| Compound | Space group | Functional | Result |
|---|---|---|---|
| Y4SbTe7 | P-4m2 | r2SCAN+rVV10 | interband ε2 (0.5 eV) 7.3; interband ε2 (0.75 eV) 8.5; interband ε2 (1 eV) 4.5; interband ε2 (1.25 eV) 3.1; interband ε2 (1.5 eV) 3.3; interband ε2 (2 eV) 4.2 |
| La2Pd2Pb | P4/mbm | r2SCAN | field gradient Vzz (La) 3.15 ×10²¹ V/m²; field gradient's asymmetry (La) 0.20; quadrupole coupling size (La) 15.7 MHz; highest NQR line (La) 3.35 MHz; field gradient Vzz (Pd) 12.9 ×10²¹ V/m²; field gradient's asymmetry (Pd) 0.19 |